Co₇(TeO₃)₄Br₆ in C2/c, no. 15 | r²SCAN+U | formation energy -1.1 eV/atom
MgAu2Zn2Ga2 in C2/m | r2SCAN meta-GGA | formation energy -0.2 eV/atom
Cu₂Au₃In in Cmmm, no. 65 | r2SCAN meta-GGA | formation energy -0.1 eV/atom
PdNb₃S₆ in P6₃22, no. 182 | r2SCAN meta-GGA | formation energy -1.1 eV/atom